Calculated properties

GGA-PBEsol run on Cu3NaTe2 in R-3m (remark: doubtful: the gap is so narrow that the bands may be crossed or inverted) finished: calculated band gap = 0.1 eV
r²SCAN run on RuAuP in F-43m finished: formation energy = 0.0 eV per atom
HSE06 run on Cd5HgSe3Te3 in P3m1 finished: calculated smallest direct gap = 0.675 eV
GGA-PBEsol run on MoNbPt6 in P4/mmm finished: density of states within about 0.2 eV of the Fermi level = 0.935 states/eV per atom, spin polarisation near the Fermi level = 40.87 %, largest spin moment on one atom = 1.467 μB
PET-MAD-S 1.6 (machine-learned potential) run on AlGaN5Sc3 in Imm2 finished: volume = 10 Å³ per atom
r²SCAN run on Ge2Ni2PdTi in P-6m2 finished: calculated band gap = 0.0 eV
r²SCAN run on HfO8Sn3 in C222 finished: elastic Debye temperature = 391.7 K
PBEsol+D3(BJ) run on Al3BN2P2 in P3m1 finished: density of states within about 0.2 eV of the Fermi level = 0.051 states/eV per atom
rMS-RPBEl run on B3Mo in R-3m finished: volume = 9 Å³ per atom
LDA run on Co4Nb2Pt3 in P-3m1 (remark: doubtful; without LO-TO splitting) finished: highest zone-center phonon frequency = 248 cm⁻¹
r²SCAN run on AuBaP2Rh in I-4m2 finished: density of states within about 0.2 eV of the Fermi level = 0.698 states/eV per atom, shear modulus (Hill average) = 23.38 GPa, Young's modulus (Hill average) = 63.07 GPa, elastic constant C11 = 122.1 GPa, elastic constant C12 = 35.49 GPa, elastic constant C13 = 55.19 GPa
SG4 run on antiperovskite HLi3Se, +1% biaxial strain in the (111) plane, other dimensions held finished: calculated smallest direct gap = 3.868 eV
r²SCAN run on Hg3Sb4Sc2 in P-43m, +3.6% uniaxial strain along [110] finished: density = 6.762 g/cm³, mean distance to the nearest neighbour = 2.856 Å, shortest distance from Sc to its first shell of neighbours = 2.852 Å, longest distance from Sc to its first shell of neighbours = 2.879 Å, mean transverse strain = -1.387 %
r²SCAN run on FeMnNi4Pd2 in Pmm2 finished: density of states within about 0.2 eV of the Fermi level = 0.513 states/eV per atom, spin polarisation near the Fermi level = -46.25 %, largest spin moment on one atom = 3.778 μB
MACE-MPA-0 (machine-learned potential) run on Hg2Pb2SSe3 in Cm (remark: doubtful: it relaxed to a cell whose proportions differ from the given one's by over 8%) finished: volume = 29 Å³ per atom
GGA-PBEsol run on Br2FeH4O2 in C2/m, spins up-down-up-down finished: largest spin moment on one atom = 3.494 μB, energy relative to the parallel start = 2.985 meV per Fe atom